LAK run on Bi3SbSeSTe4, ultrathin sheet (remark: doubtful: it includes the strain energy of another functional's geometry) finished: energy of mixing from Bi3SbSe2Te4 and Bi3SbS2Te4 as such sheets = 4.301 meV/atom